Computed values

## NbWS4 [P1], neutral W-on-Nb antisite, 36-atom cell, from the pure elements
PET-OMat-S (machine-learned potential) results
remark: doubtful: it includes the strain energy of another functional's geometry
formation energy: 0.5 eV

## Ba2Cd2Sb3 [C2/m], neutral cadmium-site vacancy (site 2 of 2), 28-atom host supercell, chemical potentials taken from the elemental phases
DFT-r2SCAN results
formation energy: 1.7 eV

## TiRu3O8 [P2/m], neutral oxygen-site vacancy (site 2 of 4), 48-atom host supercell, chemical potentials taken from the elemental phases
SevenNet-0 (machine-learned potential) results
formation energy: 3.0 eV

## Sc3In3Al2N8 [P3m1], neutral Al interstitial, 32-atom cell, from the pure elements
MACE-MPA-0+D3(BJ) (machine-learned potential) results
formation energy: 2.5 eV

## Ru2Co3NiAl6 [Pmmm], neutral antisite aluminum on the cobalt sublattice (site 1 of 2), 24-atom host supercell, chemical potentials taken from the elemental phases
DFT-PBEsol results
formation energy: 1.3 eV

## Ba3Sc2BiO9 [P-3m1], neutral C interstitial, 30-atom cell, from the pure elements
vdW-DF3-opt1 results
remark: doubtful: it includes the strain energy of another functional's geometry
formation energy: -1.9 eV

## CoCuAl4 [P3m1], neutral cobalt-site vacancy, 24-atom host supercell, chemical potentials taken from the elemental phases
vdW-DF-C09 results
remark: doubtful: it includes the strain energy of another functional's geometry
formation energy: 1.4 eV

## MgIn5Se8 [I-4m2], neutral selenium-site vacancy (next to 3 In and 1 Mg), 28-atom host supercell, chemical potentials taken from the elemental phases
r2SCAN+SOC results
remark: doubtful: it includes the strain energy of another functional's geometry
formation energy: 2.9 eV